DFT results

HSE06 on r2SCAN geometries gives an O atom (bonded to 3 In and 1 Zn; 2.56 Å from the defect) at an O vacancy holding one H (charge +1; as H on metal; the missing O was bonded to 1 In and 2 Zn; nearest metals Zn at 1.5 Å, Zn at 1.6 Å, In at 2.5 Å, Ga at 2.9 Å and Zn at 3.4 Å) in amorphous InGaZnO4 of low density (5.53 g/cm³) (remark: such values missed their lab check; a learned potential made the glass; the sign means little, as η is near 1) a quadrupole coupling C_Q of ¹⁷O of -2.45 MHz.

DFT-r2SCAN gives an O atom (bonded to 2 Ga and 1 Zn at 1.81 to 2.02 Å) in amorphous indium gallium zinc oxide with an atomic ratio of In:Ga:Zn = 1:3:2 (non-defective cell, melt-quench realization 7) (remark: such values missed their lab check; a learned potential made the glass) a quadrupole coupling C_Q of ¹⁷O of 3.65 MHz and a field-gradient asymmetry η of 0.89.

DFT-r2SCAN gives an O atom (bonded to 2 In and 1 Ga; 2.77 Å from the defect) at an O vacancy holding one H (charge +1; as H on metal; the missing O was bonded to 2 In and 1 Ga; nearest metals Ga at 1.9 Å, In at 2.0 Å, In at 2.1 Å, Ga at 3.4 Å and In at 3.6 Å) in amorphous indium-gallium oxide (2:1 In:Ga) (remark: such values missed their lab check; a learned potential made the glass) a quadrupole coupling C_Q of ¹⁷O of 5.45 MHz and a field-gradient asymmetry η of 0.50.

HSE06 on r2SCAN geometries predicts that an O atom (bonded to 3 In; to 4 In without the defect; 2.69 Å from the defect) at an O vacancy holding one H (charge -1; as H on metal; the missing O was bonded to 3 In; nearest metals In at 1.6 Å, In at 2.1 Å, Ga at 3.1 Å, In at 3.5 Å and In at 3.6 Å) in amorphous In-Ga oxide (In:Ga = 1:1) (remark: such values missed their lab check; a learned potential made the glass; it may ionize in a larger cell; metals trap two of the electrons, and in HSE06 such forms are almost never as stable as charge +1) has a quadrupole coupling C_Q of ¹⁷O of 4.77 MHz.

DFT-r2SCAN gives an O atom (bonded to 3 In and 1 Zn; 3.66 Å from the defect) at interstitial H (charge +1; as a hydroxyl; nearest metals In at 2.6 Å, Ga at 2.6 Å, In at 2.7 Å, Ga at 2.8 Å and In at 2.8 Å) in amorphous In-Ga-Zn oxide (In:Ga:Zn = 2:1:1) (remark: such values missed their lab check; a learned potential made the glass) a quadrupole coupling C_Q of ¹⁷O of 2.26 MHz and a field-gradient asymmetry η of 0.81.

DFT-r2SCAN predicts that an O atom (of a hydroxyl; neighbours Ga at 1.94 Å (which has 5 O), Ga at 2.01 Å (5 O); H at 0.983 Å; 0.98 Å from the defect) at interstitial H (charge +1; as a hydroxyl; nearest metals Ga at 2.4 Å, Ga at 2.5 Å, Zn at 2.8 Å, Zn at 2.9 Å and Zn at 3.3 Å) in amorphous Ga-Zn oxide (Ga:Zn = 2:1) (remark: such values missed their lab check; a learned potential made the glass; includes a lasting rearrangement of the glass; the sign means little, as η is near 1) has a quadrupole coupling C_Q of ¹⁷O of 5.88 MHz and a field-gradient asymmetry η of 0.88.